compound; method; remark; result
glassy FeCoWB (atomic ratio Fe:Co:W:B = 58:14:8:20); r2SCAN; a learned potential made the glass; "material density 8.866 g/cc; ⟨CN⟩ 12.2; average distance between bonded atoms 2.492 angstrom; formation energy E_f 0.0764 eV/atom"
Ti–Bi–O glass (21.7 at.% Ti, 13.9 at.% Bi and 64.3 at.% O); r2SCAN+rVV10; a learned potential made the glass; "material density 6.209 g/cc; modulus of elasticity in tension 87.1 GPa; average coordination number of the cations 5.71; average distance between bonded atoms 2.106 angstrom; formation energy E_f -2.64 eV/atom"
glassy CaTiLaB (atomic ratio Ca:Ti:La:B = 70:20:5:5); r2SCAN; a learned potential made the glass; "material density 2.062 g/cc; ⟨CN⟩ 12.0; average distance between bonded atoms 3.662 angstrom; formation energy E_f 0.141 eV/atom"
AsTeSe glass (atomic ratio As:Te:Se = 25:49:26); r2SCAN+rVV10; a learned potential made the glass; "material density 5.167 g/cc; modulus of elasticity in tension 17.3 GPa; ⟨CN⟩ 2.34; average distance between bonded atoms 2.615 angstrom; formation energy E_f 0.0673 eV/atom"
Bi–Pb–O glass (27.6 at.% Bi, 15.5 at.% Pb and 56.9 at.% O); r2SCAN+rVV10; a learned potential made the glass; "material density 8.244 g/cc; modulus of elasticity in tension 31.8 GPa; average coordination number of the cations 4.43; average distance between bonded atoms 2.269 angstrom; formation energy E_f -1.23 eV/atom"
Ti–Nb–Bi–O glass (24.1 at.% Ti, 6.5 at.% Nb, 2 at.% Bi and 67.4 at.% O); r2SCAN+rVV10; a learned potential made the glass; "material density 4.397 g/cc; modulus of elasticity in tension 110 GPa; average coordination number of the cations 5.74; average distance between bonded atoms 1.981 angstrom; formation energy E_f -3.10 eV/atom"
amorphous Sb32Ge25Ga13S30; r2SCAN+rVV10; a learned potential made the glass; "material density 4.819 g/cc; modulus of elasticity in tension 44.2 GPa; ⟨CN⟩ 3.24; average distance between bonded atoms 2.540 angstrom; formation energy E_f -0.165 eV/atom"
Nb–Ti–Ta–O glass (17.2 at.% Nb, 11.2 at.% Ti, 1.8 at.% Ta and 69.8 at.% O); r2SCAN with HSE06's shift; a learned potential made the glass; "computed E_Tauc 4.04 eV; n (λ = 633 nm) 2.295"
GeTeS glass (atomic ratio Ge:Te:S = 32:30:38); r2SCAN with HSE06's shift; "a learned potential made the glass; this method failed a lab check: Tauc gap, between like materials"; computed E_Tauc 0.886 eV
Zn–Sn–Ga–O glass (22.9 at.% Zn, 10.6 at.% Sn, 8.9 at.% Ga and 57.5 at.% O); r2SCAN+rVV10; a learned potential made the glass; "material density 5.803 g/cc; modulus of elasticity in tension 101 GPa; average coordination number of the cations 4.72; average distance between bonded atoms 1.994 angstrom; formation energy E_f -1.71 eV/atom"
Si–Y–Al–O glass (25.2 at.% Si, 6.3 at.% Y, 3.5 at.% Al and 65 at.% O); r2SCAN with HSE06's shift; a learned potential made the glass; "computed E_Tauc 6.70 eV; n (λ = 633 nm) 1.587"
B–Si–Ca–O glass (17.8 at.% B, 11.9 at.% Si, 9.9 at.% Ca and 60.4 at.% O); r2SCAN; a learned potential made the glass; static dielectric constant 6.13
GeTeSe glass (atomic ratio Ge:Te:Se = 12:38:50); r2SCAN with HSE06's shift; a learned potential made the glass; n (λ = 1550 nm) 3.436
glassy CaTiFe (atomic ratio Ca:Ti:Fe = 68:20:12); r2SCAN; a learned potential made the glass; "material density 2.108 g/cc; ⟨CN⟩ 12.1; average distance between bonded atoms 3.575 angstrom; formation energy E_f 0.169 eV/atom"
amorphous Ge16Ga15S69; r2SCAN+D3; a learned potential made the glass; energy of formation -0.353 eV/atom
amorphous Si60Y40 oxynitride with 33% N; r2SCAN+rVV10; a learned potential made the glass; "material density 3.768 g/cc; modulus of elasticity in tension 116 GPa; average coordination number of the cations 4.95; average distance between bonded atoms 2.028 angstrom; formation energy E_f -2.67 eV/atom"
SiN:H glass (62 at.% Si, 28 at.% N and 10 at.% H, 2.583 g/cc); r2SCAN+rVV10; a learned potential made the glass; "modulus of elasticity in tension 148 GPa; ⟨CN⟩ 3.70; average distance between bonded atoms 2.033 angstrom; formation energy E_f -0.354 eV/atom; P 2.1 GPa"
amorphous La50Zr26Ba24 oxide; r2SCAN with HSE06's shift; a learned potential made the glass; "computed E_Tauc 5.02 eV; n (λ = 633 nm) 2.033"
Si–O–N glass (39.4 at.% Si, 24.2 at.% O and 36.4 at.% N); r2SCAN; a learned potential made the glass; static dielectric constant 6.17
amorphous Hf53Pb24Bi23 oxide; r2SCAN with HSE06's shift; a learned potential made the glass; "computed E_Tauc 3.29 eV; n (λ = 633 nm) 2.204"
amorphous Si50K28Na22 oxide; r2SCAN with HSE06's shift; a learned potential made the glass; "computed E_Tauc 5.28 eV; n (λ = 633 nm) 1.494"
In–Zn–Sn–O glass (30.1 at.% In, 8.7 at.% Zn, 2.5 at.% Sn and 58.8 at.% O); r2SCAN with HSE06's shift; a learned potential made the glass; n (λ = 633 nm) 2.154
Si–K–Zn–O glass (21.3 at.% Si, 12.8 at.% K, 8.5 at.% Zn and 57.4 at.% O); r2SCAN+rVV10; a learned potential made the glass; "material density 2.706 g/cc; modulus of elasticity in tension 42.8 GPa; average coordination number of the cations 4.75; average distance between bonded atoms 2.189 angstrom; formation energy E_f -2.59 eV/atom"
GaGeS glass (atomic ratio Ga:Ge:S = 11:18:71); a learned potential; -; "mass density ρm 2.546 g/cc; number density of atoms 35.24 atoms/nm³; ⟨r⟩ 2.623"